Calculated properties

crystal	symmetry	method	volume [Å³/atom]
intermetallic SrIrRh	Imma	GGA-PBEsol	19